First-principles data

With r²SCAN, we obtain for CdMg2S2Te (Cmc21) ((001) plane strained biaxially by +3%) a cell volume per atom of 27.3 A^3/atom.

Calculations on GeSi2O6 (C222) ((001) plane strained biaxially by +0.8%) with PBEsol (remark: doubtful) yield a hole effective mass (harmonic mean over directions) of 2.759 mₑ.

Calculations on GaNiPtLi (F-43m) with HSE06 yield a formation enthalpy of -0.65 eV atom⁻¹.

Calculations on ZnPd3Y2Si4 (P-4m2) with PBEsol+SOC yield a density of electronic states g(E) within roughly 0.2 eV on either side of the Fermi level of 0.299 states/eV per atom.

Calculations on Co2Mn2Y (I4/mmm) ((110) plane strained biaxially by +0.5%) with PBEsol (remark: doubtful) yield a cell volume per atom of 14.6 A^3/atom.

With PBEsol, we obtain for bismuth tungstate (C2/m) ((100) plane strained biaxially by -3%) a CBM effective mass of 1.67 mₑ.

Calculations on Ga4TaZr (P6/mmm) with PBEsol yield a formation enthalpy of -0.23 eV atom⁻¹.

Calculations on Al6Cu2AgPt (P3m1) with r²SCAN yield a formation enthalpy of -0.36 eV atom⁻¹.